Calculated properties

| Crystal | Space group | System | Method | Result |
|---|---|---|---|---|
| magnesium cadmium zinc selenide (MgCdZn₂Se₄) | Cm, No. 8 | (010)-oriented surface, 8.2 Å slab | r2SCAN+D3(BJ)-ATM | ionization energy 6.1 eV |
| tetragonal magnesium orthotitanate | - | substitutional Au impurity at the Mg site (4-fold site), site fraction 1/8 | hybrid DFT (HSE06) | calculated widest gap near the Fermi level 2.170 eV; calculated gap between filled and empty levels 1.365 eV; net spin moment of the cell 1 μB; largest spin moment on one atom 0.536 μB |